{"compound": "one CO molecule on free-standing graphene with a six-atom hole (one ring) whose 6 rim atoms are replaced by N", "method": "transition-state theory on HSE06-D3(BJ) on r2SCAN+rVV10 geometries", "remark": "not checked against measurements; rough, by a factor of ten or more; no tunnelling", "log10 of the permeation rate per pore in s⁻¹ from the gas at 1 bar and 25 °C": 0.9, "log10 of the permeation rate per pore in s⁻¹ from the gas at 1 bar and 400 °C": 3.5}
{"compound": "one CO2 molecule on free-standing monolayer h-BN with a four-atom hole (one N and its three neighbours) whose 6 rim atoms are replaced by O", "method": "transition-state theory on rev-vdW-DF2 on r2SCAN+rVV10 geometries", "remark": "not checked against measurements; rough, by a factor of ten or more; no tunnelling", "log10 of the permeation rate per pore in s⁻¹ from the gas at 1 bar and 25 °C": -3.8, "log10 of the permeation rate per pore in s⁻¹ from the gas at 1 bar and 400 °C": 1.3}